Computed values

Calculations on the point defect Ge_Si^{×} (site 1 of 2) in monoclinic Ge5 Si3 Sn2 (No. 8) (supercell size: 30 atoms, reference: pure elements) with PBEsol yield a formation energy of -0.03 eV.
Calculations on a neutral Sb vacancy in La5Sb3 (P63/mcm) (32-atom cell, Sb-rich) with PBE yield a formation energy of 3.89 eV.
Calculations on the point defect V_Al^{×} in tetragonal aluminum arsenide (AlAs) (No. 119) (-1% biaxial (001) strain, 32-atom supercell, Al-rich conditions) with LDA (remark: doubtful: it includes the strain energy of another functional's geometry) yield a formation energy of 4.32 eV.
Calculations on the point defect V_In^{×} (site 2 of 2) in trigonal Al1 Ga1 In1 N3 (No. 156) (supercell size: 36 atoms, reference: pure elements) with PET-OMat-S (machine-learned potential) yield a formation energy of 5.46 eV.
Calculations on the point defect V_Mo^{×} (next to 2 S, 2 Se and 2 Te) in monoclinic Mo4 S3 Se2 Te3 (No. 8) (supercell size: 24 atoms, reference: pure elements) with PET-OMAD-S (machine-learned potential) (remark: doubtful: it includes the strain energy of another functional's geometry) yield a formation energy of 4.29 eV.
With PBE, we obtain for the point defect N_i^{×} in hcp osmium (+1.5% biaxial (0001) strain, 36-atom supercell, elemental reference states) (remark: doubtful: it includes the strain energy of another functional's geometry) a formation energy of 3.68 eV.
With WC, we obtain for the point defect Li_i^{×} in zinc-blende magnesium telluride (supercell of 32 atoms, under magnesium-rich conditions) (remark: doubtful: it includes the strain energy of another functional's geometry) a formation energy of 1.04 eV.
With PET-OMat-S (machine-learned potential), we obtain for the point defect V_Hg^{×} in rhombohedral Hg1 Mg1 S2 (No. 160) (supercell size: 28 atoms, reference: pure elements) a formation energy of 2.69 eV.